Computed values

Formula  Symmetry  System  Functional  Calculated widest gap in the density of states around EF [eV]  Calculated HOMO-LUMO gap [eV]  expt.
HfZrSSe3  P3m1  -  r2SCAN+D3(BJ)  0.638  0.638  -
chalcopyrite CuInS2  I-42d  Na substituting for In, 1 in 10  HSE06  1.276  0.000  undoped CuInS2 (chalcopyrite, I-42d): band gap = 1.43 eV
NaGeSbO₅  C2/c  gallium incorporated on the germanium sublattice (Ga_Ge), sublattice concentration 1/6  optB88-vdW  2.059  0.000  -
Zn₂CdS₂Se  Cm  neutral oxygen interstitial defect (Oᵢ), 36 atoms per supercell  PBEsol  1.280  1.280  -